Computed values

Calculations on Tb5C2Br9 (space group P21/c, monoclinic) with r2SCAN+rVV10 yield a formation energy per atom of -1.8 eV/atom. Calculations on ZnZr8 (space group I4/mmm, tetragonal) with r2SCAN yield an imaginary part of the interband dielectric function at 3 eV of 17 and an imaginary part of the interband dielectric function at 5 eV of 7.0. Calculations on AlYB4 (space group Cmmm, orthorhombic) with r2SCAN yield a real part of the dielectric constant at a wavelength of 633 nm of 0.86 and an imaginary part of the dielectric function at 633 nm of 10. With r2SCAN+U shifted to the HSE06 gap, we obtain for ABW-type CoCsPO4 (space group P21/c, monoclinic) a zero-frequency electronic refractive index of 1.63, an optical dielectric constant of 2.65, a refractive index at 589 nm of 1.65, a long-wavelength Δn of 0.004, a Δn at 589 nm of 0.004 and an Abbe number of 55. With r2SCAN+rVV10 shifted to the HSE06 gap, we obtain for PbI2O6 (space group Pbcn, orthorhombic) a zero-frequency electronic refractive index of 2.18, an optical dielectric constant of 4.74, a refractive index at 589 nm of 2.25, a long-wavelength Δn of 0.042, a Δn at 589 nm of 0.051 and an Abbe number of 22. Calculations on Pd7MnSb2As2 (space group I4/mmm, tetragonal) with r2SCAN yield a magnetic moment at the Mn site of 4.17 Bohr magnetons and a magnetic moment at the As site of -0.03 Bohr magnetons. With r2SCAN, we obtain for the 193Ir Mössbauer spectrum of ZrIrP (space group P21/m) a site-averaged isomer shift δ_IS (rel. to Ir metal) of -0.73 mm/s. With r2SCAN, we obtain for GdTbP2O8 (space group I-4m2, tetragonal) an energy separation between the spin-up and spin-down valence-band maxima of 0.01 eV.